DFT results

Crystal & Space group & Method & Result \\
\hline
PbPtF6 & R-3 & HSE06 & E_f -1.86 eV/atom \\
K2WTcO6 & P4/mmm & r2SCAN & energy above the convex hull of competing phases 5 meV per atom \\
CuVF7 & C2/m & r²SCAN+U & mass per unit volume 3.38 g/cm3 \\
MgB4 & Pnma & HSE06 & calculated minimum direct band gap 1.11 eV \\
Cs4Co2Fe2O9 & C2 & r²SCAN+rVV10 & maximum local magnetic moment 3.32 Bohr magnetons; volume magnetization μ0M 0.00 T; lowest energy among non-FM spin configurations, referenced to FM -566 meV per magnetic atom \\
Pd6BeZn2Tl & P4/nmm & r2SCAN & magnetization M 0.00 μ_B/atom \\
YNiSi2 & Cmcm & r2SCAN & mass per unit volume 5.19 g/cm3; energy above the convex hull of competing phases 60 meV per atom; cohesive energy Ec 5.34 eV/atom; total DOS at the Fermi energy 0.47 per eV per atom \\
KNa2CuO2 & Pnnm & r2SCAN & atomic volume 16.2 A^3/atom \\
Rb2LiVI6 & C2/m & r²SCAN+rVV10 & mass per unit volume 4.40 g/cm3; energy above the convex hull of competing phases 5 meV per atom; cohesive energy Ec 2.93 eV/atom \\
LiCuMnS2 & P2/m & r2SCAN & mass per unit volume 3.86 g/cm3; energy above the convex hull of competing phases 10 meV per atom; cohesive energy Ec 3.88 eV/atom \\
LiPF6 & Fm-3m & r²SCAN0 & magnetization M 0.00 μ_B/atom \\
Rh2IrPtAl4 & P4/mmm & r2SCAN & E_f -1.09 eV/atom \\